Calculated properties

amorphous SiO2 with 4.1 OH per nm², adsorbed product of the step O-H* + O-AlEt2* → (O)2AlEt* + C2H6 (earlier: AlEt3 monomer binds at O-H and loses Et as C2H6), coverage 0.69 per nm² by r2SCAN on r2SCAN+rVV10 geometries (remark: one small patch, and a learned potential made the glass; the surface is metastable, as it has a lower form; the product may have lower forms) → shift of the vacuum level by the adsorbate (relative to the adsorbate-free surface) -0.34 eV